Calculated properties

RbCdInBr6 [P312, #149] / MGGAC / me*: 0.81 m_0
BaSr3Sn2O8 [Amm2, #38] / r²SCAN / me*: 0.37 m_0
WMo4S4Se6 [Cm, #8], 2D slab, 2 layers / HSE12 / me*: 0.39 m_0
Ga2SeSTe [Cc, #9] / GLLB-SC / me*: 0.42 m_0